Calculations on an O atom (neighbours Ga at 1.88 Å (which has 4 O), Zn at 1.93 Å (4 O), Zn at 2.09 Å (4 O), Zn at 2.10 Å (4 O); 1.54 Å from the defect) at an O vacancy (charge +2; the missing O was bonded to 1 Ga and 3 Zn; nearest metals Zn at 1.8 Å, Zn at 2.1 Å, Zn at 2.3 Å, Ga at 2.5 Å and Zn at 3.2 Å) in amorphous gallium zinc oxide with an atomic Ga:Zn ratio of 1:5 (broadening width 1 eV, energies corrected to reproduce the experimental peak in ZnO) with r2SCAN with half a core hole (remark: not checked against measurements; a learned potential made the glass) yield a σ_peak of the O K-edge absorption (single peak) of 1.17 Mb.
Calculations on an O atom (neighbours Ga at 1.82 Å (which has 4 O), Ga at 1.87 Å (4 O), Zn at 2.01 Å (5 O)) in a-InGaZnO (In:Ga:Zn = 2:1:2) (pristine structure from quench run 5, 1 eV line broadening, absolute energy scale set by the measured peak of ZnO) with r2SCAN with a full core hole (remark: not checked against measurements; a learned potential made the glass) yield an absolute height of the 1st of 3 peaks in the oxygen K-edge absorption spectrum of 1.38 Mb, an O K-edge XANES peak height (absolute cross section, 2nd of 3 peaks) of 0.46 Mb and an O K-edge NEXAFS cross section at the 3rd of 3 maxima of 0.42 Mb.
With r2SCAN with a full core hole, we obtain for an O atom (neighbours Zn at 1.90 Å (which has 3 O), Zn at 1.97 Å (4 O), Zn at 2.02 Å (4 O), Zn at 2.05 Å (4 O); 2.74 Å from the defect) at an O vacancy (charge +2; the missing O was bonded to 1 Ga and 3 Zn; nearest metals Zn at 2.3 Å, Zn at 2.5 Å, Zn at 2.6 Å, Ga at 2.8 Å and Zn at 3.2 Å) in a-InGaZnO (In:Ga:Zn = 1:3:6) (broadening width 1 eV, energies corrected to reproduce the experimental peak in ZnO) (remark: not checked against measurements; a learned potential made the glass; includes a lasting rearrangement of the glass) an absolute height of the 1st of 2 peaks in the oxygen K-edge absorption spectrum of 1.06 Mb and an O K-edge XANES peak height (absolute cross section, 2nd of 2 peaks) of 0.96 Mb.
With r2SCAN with half a core hole, we obtain for an O atom (neighbours Ga at 1.86 Å (which has 4 O), Ga at 1.90 Å (4 O), Ga at 2.03 Å (5 O); 2.52 Å from the defect) at an O vacancy (charge +2; the missing O was bonded to 1 In and 2 Ga; nearest metals Ga at 2.6 Å, In at 2.6 Å, Ga at 2.8 Å, Ga at 3.0 Å and Ga at 3.2 Å) in amorphous In-Ga-Zn oxide (In:Ga:Zn = 1:4:1) (1 eV broadening, energy scale calibrated to ZnO's measured peak) (remark: not checked against measurements; a learned potential made the glass) an absolute height of the 1st of 2 peaks in the oxygen K-edge absorption spectrum of 1.19 Mb and an O K-edge XANES peak height (absolute cross section, 2nd of 2 peaks) of 1.02 Mb.
With r2SCAN with half a core hole, we obtain for an O atom (neighbours Ga at 1.82 Å (which has 4 O), Zn at 1.95 Å (4 O), Ga at 1.96 Å (3 O); 3.04 Å from the defect) at an O vacancy (charge 0; the missing O was bonded to 1 In and 2 Ga; nearest metals Ga at 1.5 Å, In at 1.7 Å, Ga at 2.5 Å, Zn at 3.3 Å and In at 3.4 Å) in amorphous InGaZnO4 of low density (5.53 g/cm³) (1 eV broadening, energy scale calibrated to ZnO's measured peak) (remark: not checked against measurements; a learned potential made the glass) an absolute height of the 1st of 3 peaks in the oxygen K-edge absorption spectrum of 1.21 Mb, an O K-edge XANES peak height (absolute cross section, 2nd of 3 peaks) of 0.66 Mb and an O K-edge NEXAFS cross section at the 3rd of 3 maxima of 0.59 Mb.
Calculations on an O atom (of a hydroxyl; neighbours Ga at 1.84 Å (which has 4 O), Zn at 2.08 Å (4 O); H at 0.981 Å; 0.98 Å from the defect) at interstitial H (charge +1; as a hydroxyl; nearest metals Ga at 2.4 Å, Zn at 2.5 Å, Ga at 3.0 Å, Ga at 3.1 Å and Ga at 3.2 Å) in amorphous gallium zinc oxide with an atomic Ga:Zn ratio of 5:1 (broadening width 1 eV, energies corrected to reproduce the experimental peak in ZnO) with LAK with a full core hole on r2SCAN geometries (remark: not checked against measurements; a learned potential made the glass) yield an absolute height of the 1st of 2 peaks in the oxygen K-edge absorption spectrum of 1.45 Mb and an O K-edge XANES peak height (absolute cross section, 2nd of 2 peaks) of 0.55 Mb.
With r2SCAN with a full core hole, we obtain for an O atom (neighbours Ga at 1.80 Å (which has 4 O), Zn at 2.03 Å (4 O), Zn at 2.06 Å (5 O), Zn at 2.14 Å (4 O)) in amorphous gallium zinc oxide with an atomic Ga:Zn ratio of 2:1 (pristine structure from quench run 2, 1 eV line broadening, absolute energy scale set by the measured peak of ZnO) (remark: not checked against measurements; a learned potential made the glass) an absolute height of the 1st of 3 peaks in the oxygen K-edge absorption spectrum of 1.02 Mb, an O K-edge XANES peak height (absolute cross section, 2nd of 3 peaks) of 0.94 Mb and an O K-edge NEXAFS cross section at the 3rd of 3 maxima of 0.40 Mb.
Calculations on an O atom (neighbours Zn at 1.89 Å (which has 4 O), Ga at 1.92 Å (4 O), Ga at 1.95 Å (4 O), Zn at 2.09 Å (4 O)) in a-InGaZnO (In:Ga:Zn = 1:1:2) (pristine structure from quench run 6, 1 eV line broadening, absolute energy scale set by the measured peak of ZnO) with r2SCAN with a full core hole (remark: not checked against measurements; a learned potential made the glass) yield an absolute height of the 1st of 2 peaks in the oxygen K-edge absorption spectrum of 1.25 Mb and an O K-edge XANES peak height (absolute cross section, 2nd of 2 peaks) of 0.99 Mb.
With r2SCAN with half a core hole, we obtain for an O atom (neighbours Zn at 1.86 Å (which has 3 O), Zn at 1.90 Å (4 O), Zn at 1.94 Å (4 O); 3.28 Å from the defect) at an O vacancy (charge 0; the missing O was bonded to 1 In and 3 Zn; nearest metals In at 1.3 Å, Zn at 1.7 Å, Zn at 2.4 Å, Zn at 2.6 Å and Zn at 3.5 Å) in amorphous indium zinc oxide with an atomic In:Zn ratio of 1:2 (broadening width 1 eV, energies corrected to reproduce the experimental peak in ZnO) (remark: not checked against measurements; a learned potential made the glass) an absolute height of the 1st of 2 peaks in the oxygen K-edge absorption spectrum of 0.42 Mb and an O K-edge XANES peak height (absolute cross section, 2nd of 2 peaks) of 1.27 Mb.
With r2SCAN with half a core hole, we obtain for an O atom (of a hydroxyl; neighbours Ga at 2.08 Å (which has 5 O), In at 2.23 Å (6 O), In at 2.33 Å (5 O); H at 0.973 Å; 0.97 Å from the defect) at interstitial H (charge +1; as a hydroxyl; nearest metals Ga at 2.5 Å, In at 2.7 Å, Ga at 2.8 Å, Zn at 2.8 Å and In at 2.9 Å) in amorphous In-Ga-Zn oxide (In:Ga:Zn = 2:2:1) (1 eV broadening, energy scale calibrated to ZnO's measured peak) (remark: not checked against measurements; a learned potential made the glass) an absolute height of the 1st of 2 peaks in the oxygen K-edge absorption spectrum of 1.15 Mb and an O K-edge XANES peak height (absolute cross section, 2nd of 2 peaks) of 1.13 Mb.
Calculations on an O atom (neighbours Ga at 1.83 Å (which has 4 O), Zn at 1.90 Å (3 O), Zn at 1.96 Å (4 O)) in amorphous gallium zinc oxide with an atomic Ga:Zn ratio of 1:1 (pristine structure from quench run 5, 1 eV line broadening, absolute energy scale set by the measured peak of ZnO) with r2SCAN with a full core hole (remark: not checked against measurements; a learned potential made the glass) yield an absolute height of the 1st of 3 peaks in the oxygen K-edge absorption spectrum of 1.01 Mb, an O K-edge XANES peak height (absolute cross section, 2nd of 3 peaks) of 0.97 Mb and an O K-edge NEXAFS cross section at the 3rd of 3 maxima of 0.38 Mb.
With LAK with a full core hole on r2SCAN geometries, we obtain for an O atom (neighbours Zn at 1.91 Å (which has 4 O), Zn at 1.97 Å (4 O), Zn at 2.02 Å (4 O), In at 2.25 Å (6 O)) in amorphous indium zinc oxide with an atomic In:Zn ratio of 1:5 (pristine structure from quench run 1, 1 eV line broadening, absolute energy scale set by the measured peak of ZnO) (remark: not checked against measurements; a learned potential made the glass) an absolute height of the 1st of 2 peaks in the oxygen K-edge absorption spectrum of 1.10 Mb and an O K-edge XANES peak height (absolute cross section, 2nd of 2 peaks) of 0.57 Mb.
Calculations on an O atom (neighbours Ga at 1.81 Å (which has 4 O), Ga at 1.86 Å (5 O), Ga at 2.15 Å (5 O)) in amorphous Ga2O3 (pristine structure from quench run 6, 1 eV line broadening, absolute energy scale set by the measured peak of ZnO) with r2SCAN with half a core hole (remark: not checked against measurements; a learned potential made the glass) yield an absolute height of the 1st of 4 peaks in the oxygen K-edge absorption spectrum of 1.04 Mb, an O K-edge XANES peak height (absolute cross section, 2nd of 4 peaks) of 0.98 Mb, an O K-edge NEXAFS cross section at the 3rd of 4 maxima of 1.04 Mb and an O K-edge absorption cross section at the 4th of 4 peaks of 0.46 Mb.
With r2SCAN with a full core hole, we obtain for an O atom (of a hydroxyl; neighbours Ga at 1.87 Å (which has 4 O), In at 2.19 Å (5 O); H at 0.999 Å; 1.0 Å from the defect) at interstitial H (charge +1; as a hydroxyl; nearest metals Ga at 2.4 Å, In at 2.6 Å, Ga at 2.7 Å, Ga at 2.9 Å and Ga at 3.0 Å) in amorphous In-Ga oxide (In:Ga = 1:5) (1 eV broadening, energy scale calibrated to ZnO's measured peak) (remark: not checked against measurements; a learned potential made the glass) a σ_peak of the O K-edge absorption (single peak) of 1.65 Mb.
With r2SCAN with a full core hole, we obtain for an O atom (neighbours Ga at 1.79 Å (which has 4 O), Zn at 1.92 Å (5 O), In at 2.20 Å (6 O)) in a-InGaZnO (In:Ga:Zn = 5:1:3) (pristine structure from quench run 5, 1 eV line broadening, absolute energy scale set by the measured peak of ZnO) (remark: not checked against measurements; a learned potential made the glass) an absolute height of the 1st of 2 peaks in the oxygen K-edge absorption spectrum of 1.07 Mb and an O K-edge XANES peak height (absolute cross section, 2nd of 2 peaks) of 0.72 Mb.
Calculations on an O atom (neighbours Ga at 1.89 Å (which has 4 O), Zn at 1.96 Å (4 O), Zn at 2.07 Å (4 O), In at 2.38 Å (3 O); 3.18 Å from the defect) at an O vacancy (charge 0; the missing O was bonded to 2 In and 2 Zn; nearest metals In at 1.6 Å, Zn at 1.8 Å, In at 2.3 Å, Zn at 2.5 Å and Zn at 3.4 Å) in a-InGaZnO (In:Ga:Zn = 2:1:3) (broadening width 1 eV, energies corrected to reproduce the experimental peak in ZnO) with LAK with a full core hole on r2SCAN geometries (remark: not checked against measurements; a learned potential made the glass) yield an absolute height of the 1st of 4 peaks in the oxygen K-edge absorption spectrum of 1.12 Mb, an O K-edge XANES peak height (absolute cross section, 2nd of 4 peaks) of 0.60 Mb, an O K-edge NEXAFS cross section at the 3rd of 4 maxima of 0.39 Mb and an O K-edge absorption cross section at the 4th of 4 peaks of 0.42 Mb.